Relaxed structures from a DFT study of interstitial O near the interface of amorphous ZrO2 on amorphous SiO2

They can include metastable forms and reference structures, such as a clean host or a free molecule. Learned potentials proposed many of the starting structures, and made any amorphous part.

A periodic cell (O151Si35Zr40, charge -1, net moment 1 μB), relaxed in r2SCAN:
226
Lattice="11 0 0 0 11 0 0 0 24.5741" pbc="T T T"
O 7.041 3.711 0.045
Zr 8.079 7.371 0.118
Si 8.005 2.399 0.175
Zr 3.319 10.817 0.213
O 1.235 3.296 0.529
O 0.761 8.763 0.496
O 7.048 1.291 0.929
Zr 4.352 7.635 0.883
O 9.322 2.828 1.048
Zr 10.627 4.671 1.179
O 6.277 8.012 1.205
O 1.646 0.33 1.251
Zr 10.821 10.425 1.336
O 9.067 8.75 1.397
O 8.72 5.861 1.479
Zr 7.289 10.119 1.484
O 4.011 0.933 1.856
O 3.418 9.296 1.917
O 9.045 0.177 2.009
Zr 2.269 2.183 2.085
O 0.634 5.961 2.305
O 4.195 3.417 2.526
O 3.478 6.729 2.473
Zr 5.698 2.012 2.719
O 0.226 1.552 2.924
O 5.874 10.838 2.948
O 7.413 3.076 2.996
O 0.259 9.192 2.987
Zr 9.287 1.957 3.133
O 9.838 4.176 3.233
Zr 7.891 5.071 3.235
Zr 1.726 7.725 3.266
O 7.556 9.127 3.304
O 1.626 3.592 3.424
Zr 9.399 8.328 3.443
Zr 3.774 10.506 3.539
Zr 3.986 5.122 3.725
O 5.969 5.537 3.693
O 2.619 1.095 3.948
O 8.443 6.687 4.341
O 8.237 0.642 4.387
Zr 0.375 5.084 4.387
O 0.004 7.211 4.495
O 2.81 8.838 4.536
O 2.214 6.05 4.622
O 5.408 1.775 4.671
Zr 6.768 10.116 4.881
Zr 1.174 2.085 5.024
O 10.04 2.397 5.222
O 4.771 10.265 5.272
O 3.927 3.944 5.425
O 9.312 9.156 5.351
O 0.363 0.214 5.582
O 7.601 4.454 5.569
O 4.435 6.386 5.623
O 6.211 8.215 5.561
O 1.294 3.959 5.865
Zr 6.519 6.239 5.876
Zr 9.299 0.418 6.117
O 10.166 5.359 6.069
Zr 9.912 7.385 6.317
Zr 4.217 8.458 6.276
Zr 4.467 2.228 6.383
O 2.449 1.648 6.675
Zr 9.059 3.64 6.684
Zr 2.784 5.259 6.696
O 7.445 10.578 6.729
O 8.13 6.911 7.117
O 8.346 1.846 7.171
O 0.511 8.289 7.232
Zr 1.076 10.315 7.194
O 2.961 9.785 7.274
O 4.948 0.627 7.663
O 3.22 7.086 7.665
O 5.785 2.672 7.941
O 5.868 5.987 7.927
O 10.191 10.765 7.909
O 3.366 3.774 8.038
O 1.173 5.638 8.009
O 0.078 3.038 8.13
O 5.109 8.913 8.099
Zr 6.983 0.58 8.473
O 8.802 4.313 8.582
Zr 1.901 2.312 8.71
O 1.706 0.297 8.892
Zr 1.559 7.484 8.911
Zr 7.738 6.129 8.993
Zr 3.809 10.511 9.164
Zr 10.822 4.664 9.348
O 8.04 10.006 9.318
O 9.779 6.568 9.364
Zr 4.802 7.415 9.423
O 8.353 1.474 9.745
O 3.624 1.756 9.748
Zr 4.861 3.852 9.653
O 3.057 8.602 9.751
O 0.277 8.91 9.844
Zr 9.938 10.556 9.949
O 6.829 7.571 9.987
O 5.735 10.713 9.955
O 6.688 4.716 10.116
O 3.782 5.764 10.139
O 1.375 3.575 10.439
O 1.049 6.236 10.536
O 5.903 2.41 10.695
Zr 7.892 3.086 10.737
O 10.799 0.989 11.006
O 9.84 3.85 11.036
Zr 7.052 9.429 11.028
Zr 10.343 7.543 11.169
O 4.994 8.438 11.374
O 9.192 9.193 11.361
O 3.862 3.736 11.54
O 3.635 10.688 11.505
Zr 4.223 1.705 11.805
Zr 2.476 5.169 11.762
Zr 0.158 2.601 12.014
O 8.807 6.453 11.992
Si 4.076 9.369 12.335
O 7.307 10.932 12.294
O 2.232 1.853 12.551
O 7.989 2.455 12.625
O 0.486 7.305 12.785
O 7.166 8.152 13.082
O 2.823 8.729 13.141
Si 7.105 1.231 13.225
O 0.919 4.331 13.248
O 5.52 1.604 13.285
O 3.347 6.012 13.344
Si 8.268 6.969 13.4
O 5.131 9.755 13.548
O 0.147 1.874 13.919
Si 1.675 1.385 14.015
Si 6.118 8.684 14.244
O 1.749 10.814 14.221
O 7.574 5.815 14.295
Si 0.025 7.385 14.319
O 9.422 7.667 14.315
Si 2.173 9.313 14.511
O 9.543 4.163 14.599
O 5.304 7.358 14.635
O 7.625 0.902 14.73
Si 0.154 4.481 14.711
Si 4.264 6.105 14.656
O 4.984 4.654 14.842
O 0.855 8.56 15.033
O 2.664 2.063 15.093
O 0.345 6.033 15.118
Si 8.271 4.815 15.366
O 7.04 9.377 15.384
O 3.26 9.263 15.706
Si 7.695 10.804 15.878
O 7.144 3.8 15.961
O 0.61 3.72 16.064
O 3.505 6.348 16.089
Si 5.53 3.874 16.158
O 4.902 2.396 16.362
Si 3.371 1.927 16.534
O 9.216 10.756 16.467
O 8.828 5.68 16.622
O 3.202 0.449 17.126
O 0.334 1.276 17.075
O 6.811 0.238 17.164
Si 3.378 9.866 17.189
Si 0.894 2.8 17.345
O 4.988 4.686 17.475
Si 4.306 6.166 17.491
O 2.498 2.829 17.563
Si 10.014 0.517 17.654
O 5.597 7.13 17.653
O 4.835 9.62 17.779
Si 8.947 5.695 18.221
O 2.391 9.09 18.205
Si 6.188 10.285 18.286
O 9.148 1.67 18.43
O 0.197 3.29 18.728
O 10.317 6.41 18.688
O 3.288 6.567 18.683
O 7.12 9.009 18.659
O 8.758 4.207 18.8
O 10.374 10.452 18.818
O 7.8 6.526 18.935
Si 6.563 7.503 18.89
Si 9.685 2.98 19.233
Si 2.64 7.929 19.312
O 5.949 0.152 19.616
O 1.241 7.567 19.951
Si 10.71 7.15 20.069
O 5.86 7.29 20.326
Si 9.861 10.111 20.317
O 9.873 8.5 20.428
O 3.588 8.494 20.519
O 8.37 10.656 20.632
Si 6.963 0.418 20.833
O 9.607 2.808 20.852
O 7.156 2.006 20.961
O 10.52 6.109 21.304
Si 4.674 7.623 21.359
O 10.847 10.866 21.366
Si 8.288 2.797 21.799
O 3.907 6.298 21.88
O 7.738 4.276 22.136
O 6.237 10.904 22.176
O 5.368 8.454 22.584
Si 0.4 0.357 22.8
O 0.974 1.893 22.756
Si 10.691 6.598 22.844
O 1.056 7.53 22.788
O 2.567 4.14 22.933
O 5.173 4.246 22.868
Si 3.846 5.166 23.055
O 1.699 10.315 23.104
O 8.496 2.033 23.227
Si 6.129 9.727 23.247
Si 6.675 4.632 23.32
O 9.445 7.492 23.291
Si 1.966 2.82 23.674
O 6.808 6.166 23.717
Si 1.581 8.725 23.71
O 10.79 5.384 23.915
O 10.422 0.096 24.029
O 3.168 8.678 24.049
O 7.535 9.384 23.966
O 3.127 1.821 24.214
O 3.897 5.951 24.46
O 5.296 10.265 24.547

A periodic cell (O151Si35Zr40, charge +2), relaxed in r2SCAN:
226
Lattice="11 0 0 0 11 0 0 0 24.5741" pbc="T T T"
O 7.067 3.679 0.135
Zr 8.107 7.355 0.077
Si 8.057 2.373 0.191
Zr 3.318 10.747 0.191
O 1.276 3.272 0.525
O 0.829 8.627 0.459
O 7.111 1.231 0.931
Zr 4.42 7.573 0.873
O 9.384 2.812 1.058
Zr 10.696 4.657 1.117
Zr 10.846 10.277 1.222
O 1.643 0.253 1.292
O 6.337 8.002 1.279
O 8.811 5.787 1.356
O 9.097 8.692 1.411
Zr 7.332 10.057 1.48
O 4.02 0.851 1.838
O 3.367 9.181 1.925
O 9.162 0.139 1.987
Zr 2.318 2.15 2.048
O 0.696 5.955 2.307
O 4.271 3.314 2.462
O 3.526 6.648 2.469
Zr 5.759 1.924 2.647
O 5.859 10.761 2.888
O 0.353 1.685 2.993
O 7.472 2.994 2.952
Zr 7.916 4.971 3.021
O 0.311 9.129 2.968
Zr 9.382 1.927 3.085
O 9.887 4.187 3.219
Zr 1.757 7.647 3.16
O 1.846 3.666 3.424
O 7.641 9.196 3.364
O 5.977 5.46 3.526
Zr 9.448 8.329 3.467
Zr 3.747 10.459 3.481
Zr 3.938 4.971 3.66
O 2.703 1.096 3.967
O 8.346 6.661 4.194
O 8.312 0.636 4.344
Zr 0.431 5.068 4.376
O 10.976 7.147 4.511
O 2.815 8.749 4.546
O 5.57 1.628 4.642
O 2.267 6.03 4.648
Zr 6.714 10.237 4.83
Zr 1.239 2.073 5.013
O 10.075 2.388 5.224
O 4.693 10.263 5.254
O 3.983 3.845 5.42
O 7.589 4.421 5.399
O 9.397 9.082 5.425
Zr 6.618 6.285 5.463
O 6.186 8.284 5.523
O 0.398 0.195 5.57
O 4.566 6.299 5.611
O 1.337 3.935 5.888
Zr 9.323 0.439 6.08
O 10.194 5.316 6.073
Zr 4.166 8.378 6.102
Zr 4.541 2.075 6.308
Zr 9.887 7.312 6.361
Zr 9.006 3.669 6.54
O 7.421 10.741 6.636
O 2.511 1.63 6.67
Zr 2.868 5.194 6.683
O 7.989 6.702 7.067
Zr 1.012 10.052 7.053
O 8.443 1.857 7.221
O 0.539 8.05 7.281
O 2.944 9.65 7.26
O 5.97 2.78 7.632
O 3.314 7.067 7.624
O 4.904 0.501 7.775
O 10.109 10.49 7.806
O 3.433 3.717 8.058
O 1.283 5.514 8.105
O 0.073 2.933 8.181
O 5.208 8.882 8.182
Zr 6.873 0.905 8.3
O 6.525 9.397 8.445
O 8.847 4.247 8.478
O 5.625 5.683 8.475
Zr 1.9 2.311 8.603
O 1.513 0.181 8.736
Zr 7.695 5.923 8.99
Zr 1.74 7.327 9.034
Zr 3.593 10.557 9.055
Zr 5.163 3.785 9.327
Zr 10.812 4.618 9.33
O 9.663 6.482 9.415
Zr 4.814 7.333 9.643
O 8.537 1.02 9.684
O 3.454 1.546 9.73
O 6.412 10.123 9.681
O 3.182 8.652 9.752
Zr 10.264 10.687 9.809
O 0.452 8.818 9.852
O 6.87 7.428 10.04
O 6.062 2.032 10.154
O 3.362 6.091 10.179
O 6.953 4.439 10.272
O 1.399 3.553 10.442
O 0.88 6.15 10.641
Zr 8.042 2.737 10.701
O 9.138 9.309 10.794
O 0.095 0.969 10.987
O 9.822 3.725 10.996
Zr 10.366 7.584 11.079
O 4.088 3.771 11.16
O 3.953 10.657 11.393
Zr 7.264 8.915 11.451
O 5.106 8.315 11.56
Zr 4.207 1.762 11.669
Zr 2.493 5.045 11.687
Zr 0.216 2.611 12.041
O 8.615 7.077 12.134
O 7.15 10.731 12.196
Si 4.184 9.383 12.384
O 2.374 1.965 12.562
O 8.104 2.131 12.554
O 0.294 7.621 12.8
O 5.569 1.662 13.065
O 2.876 8.756 13.113
Si 7.057 1.029 13.16
O 0.917 4.332 13.181
O 3.342 5.892 13.277
O 7.154 8.334 13.528
Si 8.294 7.167 13.722
O 5.091 9.821 13.692
O 0.25 1.811 13.88
Si 1.807 1.443 14.034
O 2.006 10.881 14.186
O 9.563 4.154 14.432
O 7.66 5.874 14.414
Si 0.058 7.536 14.384
Si 2.314 9.359 14.528
Si 0.16 4.536 14.65
Si 4.187 6.024 14.642
O 9.465 7.809 14.617
Si 5.919 8.74 14.566
O 7.433 0.704 14.69
O 5.179 7.327 14.66
O 4.99 4.621 14.825
O 0.393 6.094 14.982
O 2.707 2.221 15.098
O 0.979 8.65 15.072
Si 8.34 4.722 15.359
O 3.392 9.275 15.738
O 6.777 9.397 15.763
O 7.15 3.762 15.917
O 0.605 3.776 15.989
O 3.361 6.238 16.033
Si 7.554 10.842 16.031
Si 5.537 3.901 16.181
O 4.861 2.453 16.478
O 9.107 10.871 16.502
Si 3.312 2.001 16.585
O 9.093 5.374 16.62
O 2.997 0.492 17.032
O 0.224 1.394 17.084
Si 3.324 9.936 17.224
O 6.763 0.42 17.312
Si 0.812 2.909 17.331
O 5.06 4.828 17.442
Si 4.156 6.191 17.457
O 2.414 2.901 17.591
O 5.239 7.388 17.64
Si 9.918 0.636 17.692
O 4.717 9.917 17.959
Si 8.877 5.722 18.177
O 2.354 9.047 18.152
O 7.578 6.611 18.321
Si 6.12 10.454 18.43
O 9.077 1.806 18.475
O 3.081 6.46 18.637
O 0.076 3.488 18.655
O 10.15 6.556 18.691
Si 6.412 7.587 18.746
O 6.983 9.106 18.715
O 10.276 10.537 18.821
O 8.633 4.363 19.013
Si 9.618 3.118 19.274
Si 2.573 7.884 19.27
O 5.933 0.284 19.781
O 1.157 7.657 19.94
Si 10.631 7.229 20.067
O 5.907 7.175 20.234
Si 9.828 10.172 20.332
O 3.609 8.385 20.434
O 9.791 8.563 20.466
O 8.377 10.764 20.726
O 9.656 2.884 20.891
Si 6.981 0.536 20.96
O 7.179 2.124 21.062
O 10.485 6.128 21.259
Si 4.733 7.566 21.275
O 10.915 10.865 21.325
Si 8.359 2.876 21.859
O 3.999 6.258 21.885
O 6.283 0.013 22.319
O 7.833 4.347 22.278
O 5.437 8.485 22.445
O 1.117 7.466 22.725
Si 0.452 0.315 22.762
O 1.023 1.848 22.761
Si 10.742 6.552 22.797
O 2.62 4.094 22.924
O 5.219 4.191 22.92
Si 3.896 5.127 23.051
O 1.742 10.256 23.11
Si 6.145 9.714 23.232
O 8.576 2.053 23.259
O 9.512 7.439 23.315
Si 6.694 4.616 23.408
Si 2.007 2.787 23.663
Si 1.652 8.636 23.663
O 6.738 6.154 23.836
O 10.883 5.328 23.858
O 10.451 0.018 23.971
O 3.233 8.611 24.024
O 7.548 9.341 23.967
O 3.133 1.775 24.267
O 3.904 5.91 24.465
O 5.291 10.155 24.569

A periodic cell (O151Si35Zr40, charge +2), relaxed in r2SCAN:
226
Lattice="11 0 0 0 11 0 0 0 24.5741" pbc="T T T"
O 7.136 3.801 0.11
Zr 8.054 7.427 0.078
Si 8.054 2.448 0.178
Zr 3.316 10.788 0.207
O 0.776 8.772 0.519
O 1.264 3.306 0.56
O 7.065 1.329 0.873
Zr 4.335 7.602 0.887
O 9.354 2.856 1.107
O 6.236 8.071 1.134
Zr 10.731 4.629 1.175
O 1.652 0.3 1.294
O 9.062 8.861 1.298
Zr 7.275 10.159 1.348
Zr 10.8 10.422 1.357
O 8.755 6.198 1.769
O 4.021 0.905 1.893
O 3.419 9.286 1.933
O 8.998 0.197 2.059
Zr 2.275 2.13 2.097
O 0.731 5.875 2.335
O 4.167 3.404 2.549
O 3.474 6.738 2.54
Zr 5.681 2.007 2.714
O 5.946 10.838 2.873
O 0.199 1.481 2.971
O 7.409 3.038 3.023
O 0.162 9.077 2.971
Zr 9.277 1.94 3.143
Zr 9.338 8.112 3.236
O 7.481 8.935 3.175
O 9.847 4.158 3.261
Zr 7.904 5.027 3.267
Zr 1.695 7.699 3.317
O 1.618 3.503 3.487
Zr 3.774 10.476 3.518
Zr 4.001 5.11 3.723
O 5.988 5.415 3.692
O 2.564 1.005 3.962
Zr 0.409 4.995 4.401
O 10.89 7.077 4.426
O 8.139 0.631 4.451
O 8.281 6.627 4.54
O 5.254 1.649 4.641
O 2.674 8.88 4.598
Zr 6.877 10.062 4.637
O 2.241 6.014 4.728
Zr 1.158 1.954 5.06
O 4.903 9.955 5.095
O 9.212 9.123 5.175
O 10.02 2.273 5.276
O 4.098 4.079 5.525
O 4.705 6.682 5.463
O 7.593 4.29 5.594
O 0.356 0.094 5.751
O 1.304 3.855 5.905
Zr 6.582 6.032 5.93
Zr 9.322 0.266 6.083
O 10.159 5.244 6.089
O 6.569 8.314 6.061
Zr 9.756 7.295 6.214
Zr 4.126 8.458 6.293
Zr 4.482 2.199 6.432
O 2.476 1.634 6.688
Zr 9.079 3.533 6.742
Zr 2.709 5.126 6.728
O 7.342 10.341 6.801
O 8.258 1.663 7.143
O 7.398 8.935 7.1
O 8.131 6.56 7.223
O 0.433 7.955 7.172
Zr 0.854 9.98 7.327
O 2.814 9.741 7.444
O 3.142 6.983 7.518
O 4.954 0.515 7.588
O 5.921 2.893 7.74
O 9.813 10.299 7.815
O 10.981 2.975 8.11
O 3.412 3.642 8.06
O 5.041 8.741 8.077
O 1.247 5.42 8.175
O 5.826 5.733 8.158
Zr 6.72 1.057 8.481
Zr 1.832 2.205 8.643
O 8.754 4.112 8.685
O 0.95 0.381 8.799
Zr 1.654 7.324 8.934
Zr 3.999 10.322 9.127
Zr 7.814 6 9.167
Zr 5.069 3.99 9.39
Zr 10.815 4.551 9.411
O 9.807 6.417 9.435
Zr 4.882 7.326 9.496
O 3.401 1.283 9.635
O 0.411 8.872 9.648
O 8.468 1.156 9.766
O 3.149 8.46 9.783
O 6.064 10.455 9.765
Zr 10.096 10.789 9.842
O 6.926 7.601 9.92
O 3.748 5.741 10.031
O 6.004 2.189 10.179
O 1.374 3.453 10.421
O 6.82 4.644 10.387
O 1.075 6.219 10.665
Zr 7.984 2.944 10.763
O 9.059 9.256 10.773
O 9.847 3.716 11.1
Zr 10.419 7.649 11.073
O 4 3.611 11.19
Zr 7.049 9.339 11.188
O 10.878 0.856 11.252
O 5.09 8.282 11.443
O 3.84 10.53 11.432
Zr 4.163 1.627 11.609
Zr 2.574 5.02 11.664
Zr 0.229 2.557 12.124
O 8.951 6.624 12.056
O 7.404 10.9 12.301
Si 4.168 9.256 12.38
O 2.351 1.863 12.542
O 7.907 2.428 12.632
O 0.37 7.887 12.749
O 5.477 1.544 13.049
Si 7.047 1.175 13.224
O 1.037 4.305 13.168
O 3.493 5.886 13.177
O 7.268 8.189 13.161
O 2.947 8.637 13.227
Si 8.398 7.03 13.504
O 5.249 9.723 13.533
O 0.309 1.818 13.979
Si 1.857 1.393 14.057
O 2.057 10.829 14.183
O 7.715 5.836 14.337
Si 0.075 7.61 14.312
Si 6.168 8.653 14.33
O 9.661 4.153 14.44
O 9.468 7.78 14.469
Si 0.252 4.566 14.621
Si 4.327 6.025 14.56
O 5.356 7.298 14.579
Si 2.344 9.318 14.59
O 7.463 0.882 14.746
O 5.073 4.598 14.778
O 0.462 6.146 14.824
O 2.792 2.18 15.083
O 0.98 8.657 15.127
Si 8.411 4.744 15.328
O 7.045 9.362 15.482
O 3.436 9.273 15.777
O 7.228 3.791 15.925
O 3.464 6.282 15.922
Si 7.653 10.834 15.942
O 0.715 3.87 15.993
Si 5.61 3.906 16.155
O 4.943 2.457 16.463
O 9.187 10.893 16.476
Si 3.394 2.004 16.578
O 9.143 5.446 16.583
O 0.29 1.438 17.049
O 3.085 0.505 17.062
O 6.766 0.286 17.2
Si 0.89 2.949 17.308
Si 3.352 9.939 17.254
O 5.085 4.841 17.392
Si 4.202 6.216 17.378
O 2.492 2.919 17.567
O 5.3 7.385 17.611
Si 9.994 0.662 17.666
O 4.725 9.857 18.025
Si 8.919 5.734 18.153
O 2.327 9.08 18.158
O 9.133 1.819 18.444
O 7.607 6.587 18.351
Si 6.154 10.412 18.392
O 3.092 6.489 18.526
O 0.143 3.501 18.64
O 10.177 6.562 18.713
O 7.019 9.08 18.726
Si 6.437 7.564 18.752
O 10.364 10.588 18.824
O 8.686 4.356 18.955
Si 9.678 3.129 19.245
Si 2.579 7.878 19.228
O 6.004 0.355 19.669
O 1.204 7.588 19.959
Si 10.66 7.232 20.088
O 5.909 7.16 20.236
Si 9.874 10.21 20.323
O 3.619 8.374 20.387
O 9.866 8.601 20.457
O 8.401 10.775 20.666
Si 7.016 0.566 20.883
O 9.697 2.913 20.866
O 7.225 2.146 21.032
O 10.479 6.162 21.309
Si 4.721 7.568 21.256
O 10.881 10.917 21.389
Si 8.392 2.914 21.827
O 3.983 6.276 21.896
O 6.27 0.025 22.205
O 7.832 4.382 22.204
O 5.378 8.52 22.424
Si 0.417 0.371 22.827
O 1.006 1.9 22.802
Si 10.685 6.609 22.848
O 1.071 7.502 22.823
O 5.228 4.221 22.921
O 2.612 4.128 22.954
Si 3.899 5.149 23.063
O 1.712 10.314 23.141
Si 6.105 9.764 23.156
O 8.609 2.134 23.253
O 9.459 7.518 23.315
Si 6.718 4.665 23.351
Si 2.008 2.821 23.694
Si 1.587 8.713 23.727
O 6.78 6.203 23.76
O 10.742 5.395 23.95
O 7.51 9.391 23.891
O 10.44 0.114 24.069
O 3.182 8.66 24.061
O 3.134 1.822 24.304
O 3.906 5.92 24.485
O 5.291 10.296 24.488

A periodic cell (O151Si35Zr40, charge +1, net moment 1 μB), relaxed in r2SCAN:
226
Lattice="11 0 0 0 11 0 0 0 24.5741" pbc="T T T"
O 6.991 3.696 0.077
Zr 8.013 7.377 0.09
Si 7.956 2.382 0.178
Zr 3.259 10.787 0.227
O 0.718 8.721 0.518
O 1.176 3.293 0.587
O 7.017 1.266 0.945
Zr 4.306 7.598 0.89
O 9.27 2.817 1.069
Zr 10.552 4.659 1.143
O 6.217 8.021 1.225
O 1.588 0.298 1.301
Zr 10.761 10.383 1.328
O 9.008 8.741 1.398
O 8.685 5.873 1.49
Zr 7.228 10.107 1.489
O 3.959 0.899 1.895
O 3.356 9.258 1.942
O 9.005 0.15 2.06
Zr 2.222 2.146 2.105
O 0.603 5.908 2.322
O 3.438 6.697 2.509
O 4.112 3.382 2.553
Zr 5.638 1.985 2.768
O 0.177 1.569 2.962
O 7.362 3.041 3.026
O 0.189 9.16 3.001
O 5.843 10.828 2.985
Zr 9.225 1.927 3.145
O 9.79 4.154 3.241
Zr 7.846 5.036 3.203
Zr 1.676 7.712 3.259
O 7.5 9.106 3.319
Zr 9.327 8.298 3.429
Zr 3.749 10.471 3.535
O 1.582 3.543 3.571
Zr 3.941 5.083 3.743
O 5.932 5.478 3.708
O 2.542 1.018 3.977
Zr 0.326 5.084 4.339
O 8.164 0.631 4.447
O 8.378 6.639 4.379
O 10.931 7.189 4.479
O 2.736 8.809 4.562
O 5.279 1.745 4.705
O 2.179 6.027 4.668
Zr 6.749 10.062 4.933
Zr 1.083 1.956 5.025
O 9.979 2.386 5.284
O 4.749 10.157 5.255
O 3.72 3.838 5.404
O 9.172 9.105 5.384
O 0.202 0.137 5.483
O 7.614 4.405 5.535
O 6.214 8.125 5.563
O 4.482 6.237 5.678
O 1.246 3.912 5.906
Zr 6.564 6.165 5.874
O 10.206 5.319 6.08
Zr 9.188 0.42 6.181
Zr 4.193 8.36 6.202
Zr 9.859 7.373 6.308
Zr 4.354 2.166 6.456
O 2.267 1.493 6.748
Zr 9.054 3.681 6.688
Zr 2.829 5.201 6.749
O 7.359 10.645 6.837
O 0.486 8.255 7.142
Zr 1.051 10.277 7.053
O 8.127 6.763 7.187
O 8.355 1.893 7.303
O 2.868 9.579 7.319
O 4.865 0.531 7.607
O 5.855 2.87 7.68
O 3.329 7.005 7.667
O 10.138 10.617 7.867
O 1.212 5.68 7.96
O 5.131 8.843 7.963
O 0.18 3.13 8.077
O 3.359 3.682 8.057
O 5.914 5.782 8.143
Zr 6.746 0.988 8.376
O 8.899 4.285 8.639
Zr 1.659 7.559 8.792
O 1.51 0.129 8.854
Zr 1.799 2.178 8.907
Zr 3.851 10.435 9.04
Zr 7.877 6.121 9.169
Zr 10.933 4.758 9.333
O 9.894 6.611 9.326
Zr 4.916 7.439 9.345
Zr 5.168 4.005 9.373
O 3.568 1.483 9.681
O 8.569 1.104 9.785
O 6.947 7.743 9.848
O 3.182 8.563 9.752
O 0.455 8.943 9.773
O 5.97 10.543 9.784
Zr 10.414 10.829 9.861
O 3.922 5.792 10.053
O 6.129 2.259 10.165
O 6.93 4.677 10.304
O 1.507 3.751 10.47
O 1.174 6.351 10.48
O 0.33 1.45 10.562
Zr 8.12 2.93 10.63
O 8.985 9.246 10.587
O 9.928 3.896 11.031
Zr 10.539 7.667 11.115
O 4.117 3.696 11.233
Zr 6.903 9.42 11.154
O 5.057 8.33 11.386
O 3.815 10.63 11.442
Zr 4.301 1.715 11.631
Zr 2.742 5.198 11.562
O 9.892 9.71 11.678
O 8.876 6.66 11.843
Zr 0.304 2.808 12.087
Si 4.122 9.304 12.311
O 7.465 10.874 12.32
O 2.437 1.972 12.528
O 8.165 2.378 12.52
O 0.525 7.289 12.782
O 5.672 1.65 13.033
O 7.227 8.161 13.076
O 2.883 8.65 13.104
Si 7.229 1.214 13.182
O 3.504 5.956 13.232
Si 8.347 6.973 13.323
O 0.97 4.324 13.36
O 5.22 9.716 13.484
O 0.266 1.702 13.75
Si 1.838 1.391 13.95
O 7.678 5.752 14.138
O 2.084 10.834 14.083
Si 0.068 7.431 14.313
O 9.461 7.665 14.282
Si 6.18 8.662 14.265
Si 2.265 9.303 14.469
Si 4.342 6.061 14.605
O 5.387 7.322 14.623
O 7.607 0.936 14.727
O 9.63 4.169 14.651
Si 0.222 4.552 14.819
O 5.052 4.612 14.792
O 0.859 8.688 14.935
O 2.656 2.143 15.102
O 0.408 6.117 15.171
Si 8.306 4.828 15.33
O 7.087 9.398 15.374
O 3.315 9.175 15.682
O 7.189 3.8 15.917
Si 7.723 10.833 15.885
O 3.538 6.303 16.008
Si 5.573 3.852 16.133
O 0.664 3.771 16.153
O 4.935 2.373 16.329
O 9.251 10.808 16.44
Si 3.396 1.923 16.525
O 8.781 5.763 16.567
O 3.192 0.411 17.004
O 0.36 1.295 17.088
O 6.846 0.231 17.178
Si 3.396 9.837 17.153
Si 0.944 2.8 17.409
O 5.012 4.678 17.428
Si 4.295 6.144 17.446
O 2.552 2.791 17.602
Si 10.037 0.538 17.663
O 5.555 7.139 17.657
O 4.848 9.641 17.757
Si 8.929 5.725 18.172
O 2.397 9.069 18.16
Si 6.199 10.278 18.296
O 9.173 1.682 18.449
O 3.236 6.528 18.608
O 10.281 6.468 18.642
O 8.817 4.214 18.7
O 7.101 8.986 18.682
O 0.247 3.27 18.796
O 10.367 10.45 18.814
O 7.753 6.482 18.919
Si 6.531 7.48 18.899
Si 9.705 3.002 19.239
Si 2.62 7.896 19.264
O 5.941 0.155 19.613
O 1.222 7.562 19.922
Si 10.686 7.166 20.042
O 5.842 7.245 20.341
Si 9.844 10.12 20.314
O 9.86 8.511 20.437
O 3.575 8.448 20.472
O 8.357 10.672 20.633
Si 6.946 0.427 20.835
O 9.566 2.871 20.857
O 7.127 2.016 20.969
O 10.487 6.109 21.268
Si 4.641 7.596 21.35
O 10.828 10.875 21.372
Si 8.249 2.82 21.803
O 3.866 6.284 21.902
O 7.683 4.287 22.169
O 6.214 10.908 22.176
O 5.311 8.456 22.575
Si 0.353 0.347 22.816
O 0.924 1.883 22.809
Si 10.641 6.58 22.811
O 1.001 7.521 22.787
O 5.113 4.219 22.9
O 2.507 4.126 22.97
Si 3.792 5.148 23.07
O 1.652 10.303 23.146
O 8.465 2.046 23.233
Si 6.07 9.729 23.236
Si 6.611 4.614 23.349
O 9.386 7.455 23.279
Si 1.908 2.817 23.721
Si 1.532 8.698 23.724
O 6.723 6.149 23.769
O 10.74 5.363 23.892
O 10.364 0.067 24.039
O 7.47 9.375 23.976
O 3.119 8.655 24.073
O 3.052 1.821 24.31
O 3.833 5.927 24.483
O 5.233 10.275 24.54
